Q: What does HSE06 on r2SCAN geometries give for wurtzite CdS (P63mc) with In on 2.78% of the Cd sites (5.5×10²⁰ cm⁻³) (periodic array of neutral dopants, at the undoped r2SCAN+rVV10 lattice, no spin-orbit coupling) (remark: not checked against measurements)?
A: The Fermi level above the conduction band edge (undoped host with as many electrons in jellium) is 0.972 eV.